## Na4PtPdF12 (R-3m, #166)
DFT-PBE results
energy of formation: -1.99 eV/atom